At the r2SCAN meta-GGA level, the (111) surface of Ta5B6 in Cmmm shows an E_surf of 3.04 J/m2.
According to r2SCAN meta-GGA, the (013) surface of orthorhombic IrOsEr in Imma has an E_surf of 2.35 J/m2.
According to r2SCAN meta-GGA, the (111) surface of orthorhombic SnZnTl2O6 in Ibca has an E_surf of 0.78 J/m2.
According to r2SCAN meta-GGA, the (001) surface of monoclinic Ga3Ti3HfLu2N3 in Cm has an E_surf of 2.03 J/m2.
At the r2SCAN meta-GGA level, the (221) surface of cubic Zr3MgN in Pm-3m shows an E_surf of 1.97 J/m2.
At the r2SCAN meta-GGA level, the (112) surface of monoclinic AlScYLaO6 in Pc shows an E_surf of 1.38 J/m2.
According to r2SCAN meta-GGA, the (112) surface of monoclinic Tc4N in C2/m has an E_surf of 1.96 J/m2.
At the r2SCAN meta-GGA level, the (018) surface of orthorhombic V5B6 in Pmma shows an E_surf of 3.60 J/m2.
At the r2SCAN meta-GGA level, the (001) surface of tetragonal MnB (manganese monoboride) in I4_1/amd shows an E_surf of 2.30 J/m2.
At the r2SCAN meta-GGA level, the (011) surface of monoclinic Ni5Co3 in P2/m shows an E_surf of 2.57 J/m2.
At the r2SCAN meta-GGA level, the (001) surface of Tl2Ge2O7 in C2/m (remark: may be polar) shows an E_surf of 1.99 J/m2.
According to r2SCAN meta-GGA, the (0001) surface of trigonal Nb2LuRb3O8 in P-3m1 (remark: may be polar) has an E_surf of 0.75 J/m2.
According to r2SCAN meta-GGA, the (021) surface of orthorhombic Ga3Zr4Lu2N3 in Cmcm (remark: perhaps lowered by a distortion) has an E_surf of 1.70 J/m2.
According to r2SCAN meta-GGA, the (041) surface of orthorhombic IrErB4 in Pbam has an E_surf of 1.86 J/m2.
According to r2SCAN meta-GGA, the (102) surface of monoclinic W7V2Nb in P2/m has an E_surf of 3.47 J/m2.
According to r2SCAN meta-GGA, the (141) surface of tetragonal Zr3P in I-4 has an E_surf of 1.82 J/m2.
According to r2SCAN meta-GGA, the (111) surface of Ti2Ir5Ga in P4/mmm has an E_surf of 2.69 J/m2.
According to r2SCAN meta-GGA, the (001) surface of tetragonal Hf3P in I-4 has an E_surf of 2.10 J/m2.
According to r2SCAN meta-GGA, the (110) surface of LiZnBe5BO8 in P-42m has an E_surf of 1.30 J/m2.
At the r2SCAN meta-GGA level, the (101) surface of tetragonal Ta3P in I-4 shows an E_surf of 2.54 J/m2.
At the r2SCAN meta-GGA level, the (210) surface of tetragonal Ti3P in P4_2/n shows an E_surf of 2.10 J/m2.
At the r2SCAN meta-GGA level, the (01-11) surface of trigonal Nb2YK2CsO8 in P-3 (remark: perhaps lowered by a distortion) shows an E_surf of 0.45 J/m2.
At the r2SCAN meta-GGA level, the (101) surface of tetragonal Ta4CuNa3O12 in P-4m2 shows an E_surf of 1.32 J/m2.
According to r2SCAN meta-GGA, the (12-32) surface of rhombohedral Sn2InON3 in R-3m (remark: may be polar) has an E_surf of 1.54 J/m2.